Computed values

r2SCAN meta-GGA predicts that Cd<sub>2</sub>HgO<sub>3</sub> (R-3m) has a net spin moment of 0.00 Bohr magnetons per atom.
HSE06 hybrid DFT gives Ga<sub>7</sub>MgLa<sub>8</sub>O<sub>24</sub> (P-1) a net spin moment of 0.03 Bohr magnetons per atom.
r2SCAN+rVV10 predicts that PdCa<sub>3</sub>Ge<sub>3</sub> (Cmcm) has a net spin moment of 0.00 Bohr magnetons per atom.
HSE06 hybrid DFT gives SnLiSe<sub>2</sub> (R-3m) a net spin moment of 0.00 Bohr magnetons per atom.